Computed values

cubic Ir (Fm-3m), decohesion at a (111) layer of zirconium atoms substituting for iridium, Zr coverage 3.91 atoms nm⁻² or 1 per 4 primitive 1×1 cells of the plane, no net cell charge, cut through a 2.22 Å interlayer gap, Zr embedded in the bulk before separation
functional: r2SCAN
Bader charge on Zr: 1.80 e
shortest zirconium-iridium distance: 2.718 Å
elongation along the sheet normal: 0.13 Å

tetragonal Ru2Al3 (I4/mmm), Zr atom occupying a Ru lattice site (Zr_Ru)
functional: r2SCAN
Bader charge on Zr: 1.12 e
local magnetic moment on Zr: 0 Bohr magnetons
relaxation volume ΔV_rel: 12.0 Å³
shortest zirconium-ruthenium distance: 2.61 Å
shortest zirconium-aluminum distance: 2.76 Å

MoSi2 (I4/mmm), Zr migration by the vacancy mechanism, on Mo's site, paired with a vacancy of Mo
functional: r2SCAN
Bader atomic charge of zirconium in the transition-state configuration: 1.17 e
magnetic moment of Zr at the transition state: 0 Bohr magnetons
defect relaxation volume in the saddle-point configuration: 14.8 Å³
d_min(Zr-Si) at the TS: 2.56 Å
d_min(Zr-Mo) at the TS: 3.22 Å

tetragonal ZrO2 (P42/nmc), tetragonal modification
functional: r2SCAN
Bader atomic charge on Zr, site with 8 O neighbours: 2.69 e
Bader atomic charge on O, site with 4 Zr neighbours: -1.34 e

hydroxylated bixbyite In2O3(111) substrate with 3.4 × 10¹⁴ bridging OH groups/cm², Zr atom (in C9H17N2Zr; bonded to 2 N and 5 C, and to O of the surface) of the adsorbed product of the step O-H* + ZrCp(NMe2)3 → O-Zr(C5H5)(NMe2)2* + HNMe2, coverage = 0.56/nm2
functional: r²SCAN on r²SCAN+rVV10 geometries
remark: the product may have lower forms
initial-state Bader charge of Zr (no core hole): 2.33 e
Bader atomic charge q(Zr) in the core-hole final state, hole charge counted: 2.23 e
gain in QTAIM electron population of the adsorbate due to the core hole (exaggerates the charge transfer): 0.39

cubic Ta (Im-3m), zirconium on the tantalum sublattice at the γus configuration for (110) slip by 1/2[1-11]
functional: r2SCAN
Bader charge of Zr at the site nearest the fault plane: 0.92 e
distance between zirconium and its closest atom, for Zr on the site nearest the fault plane: 2.897 Å
net atomic charge of Zr from Bader analysis, far from the fault: 0.96 e
nearest-neighbor distance of Zr far from the fault: 2.92 Å
V_rel (far from the fault): 4.0 Å³

one Zr atom on free-standing monolayer 1T-ZrS2 with one S vacancy in the upper face, where it lands from above
functional: r²SCAN+rVV10
Bader charge on the Zr atom: 1.01 e
Hirshfeld moment on Zr: 0.00 Bohr magnetons
net spin moment: 0.0 Bohr magnetons
r_min(Zr–S): 2.43 Å
d_min(Zr-Zr): 3.08 Å

TiN(111)–orthorhombic Hf0.5Zr0.5O2–TiN(111) sandwich structure with its oxygen content raised by 5.6 atoms/nm², Zr atom (bonded to 5 O at 2.01 to 2.19 Å; 2.1 Å from the defect's centre; 3.0 Å into the orthorhombic Hf0.5Zr0.5O2 from the electrode's outer plane that the polarization points away from) at an O vacancy (4.0 Å into the orthorhombic Hf0.5Zr0.5O2 from the electrode's outer plane that the polarization points away from) in a stack
functional: r2SCAN
remark: one small model of the interface; the oxide has a head-to-head domain wall
ground-state atoms-in-molecules (AIM) charge on Zr: 1.90 e
screening charge (electrons gained) on the core-hole atom in bands within roughly 1 eV of EF: 0.69

hexagonal La2O3 (P-3m1), Hf on La's site next to Zr on La's site, charge 0, on the O site with 4 La at 2.37 to 2.45 Å, atom: Zr with 5 O at 2.08 to 2.18 Å, part of the defect
functional: r2SCAN
ground-state partial charge on zirconium from Bader analysis: 2.08 e

Zr adatom on free-standing 1H-WS2 monolayer with a WS_6 vacancy, one W removed with all six nearest S, where the atom settles on the sheet
functional: r²SCAN+rVV10
Bader charge on the Zr atom: 1.40 e
Hirshfeld moment on Zr: 0.13 Bohr magnetons
net spin moment: 2 Bohr magnetons
r_min(Zr–W): 3.10 Å

bare Ge(100), with buckled dimers (p(2×2)), Zr atom (bonded to 3 N and 5 C) of intact adsorbed ZrCp(NMe2)3, coverage 0.78 per nm²
functional: r²SCAN on r²SCAN+rVV10 geometries
initial-state Bader charge of Zr (no core hole): 2.23 e

Zr on Ta's site in amorphous Ta40W35Si25, mean over sites
functional: r2SCAN
remark: a learned potential made the glass
Bader charge on the Zr atom: 1.29 e
volume of the Bader basin of Zr: 13.1 Å³
magnetic moment of Zr: 0 Bohr magnetons
NN distance around Zr: 2.59 Å